Simulation summary

When Mg2CoRhSi (Pmc21) is calculated with r²SCAN, the DOS near EF (about ±0.4 eV) is 0.468 states/eV per atom and the mixing energy relative to Mg2Co2Si and Mg2Rh2Si in the P4/mbm structure is 0.476 meV atom⁻¹.